optB88-vdW gives AsBi3 (No. 8) a volume of 33 Å³/atom.